Simulation summary

We ran PBEsol+U on a 2D sheet of SnGeRhVTe6 and found that its largest atomic spin magnetic moment is 2.125 Bohr magnetons.
When GeSiO4 (No. 216) is calculated with GGA-PBEsol, the cell length a is 7.688 Å, the calculated density is 2.407 g cm⁻³ and the avg. NN distance r_NN is 1.628 Å.
When HfZrGe2O8 (No. 119) is calculated with GGA-PBE, the atomic volume is 12.0 Å³/atom.
We ran MACE-MPA-0 (machine-learned potential) on CoPtCu2 (No. 47) and found that its ΔH_f is 0.04 eV per atom.